Hg2PCl2 (space group P21/c) by DFT (r2SCAN) → magnetic moment 0.00 μB/atom
Cu(111)-supported Cu3Ag at 400 °C under a pressure of 10000 Pa by PBE → lowest exchange energy with the second layer 0.57 eV, barrier of O + H 1.25 eV, log10 of the cleaning time in seconds -2.22